Crystal; Space group; Case; Theory; Remark; Surface formation energy [J/m²]
MnNi7As2 (manganese nickel arsenide); I4/mmm, tetragonal; (001) surface; DFT-r2SCAN; -; 1.41
CaY2O4 (calcium yttrium oxide); Fd-3m, cubic; (111) surface; DFT-r2SCAN; -; 1.55
C1 Si1 Ta3; Cmcm, orthorhombic; (131) surface; DFT-r2SCAN; -; 2.46
Ag2GaTe3; Cc; (010) surface; r2SCAN+rVV10; perhaps lowered by a distortion; 0.38
Zr2PdGa3 intermetallic; Cm, monoclinic; (010) surface; DFT-r2SCAN; -; 1.67
B2 Ca1 O8 Si2; P-1, triclinic; (2-10) surface; r2SCAN+rVV10; -; 1.05
CsI7; Cmcm; (100) surface; r2SCAN+rVV10; -; 0.12
Ca3Ag2Al7; R-3m; (11-26) surface; DFT-r2SCAN; -; 1.02
NaLi2Sb; Fm-3m; (110) surface; r2SCAN+rVV10; -; 0.63
ordered CaSe0.5S0.5; P-4m2, tetragonal; (112) surface; r2SCAN+rVV10; -; 0.62
CrTiN2 (chromium titanium nitride); R-3m, rhombohedral; (11-26) surface; r2SCAN+rVV10; -; 2.57
Ge2 O7 Y2; P43212, tetragonal; (101) surface; DFT-r2SCAN; perhaps lowered by a distortion; 1.22